Calculated properties

1. RuPt (R-3m), neutral Pt vacancy, 32-atom cell: r2SCAN near-Fermi-level density of states (DOS, window half-width ≈ 0.4 eV) 1.230 states/eV per atom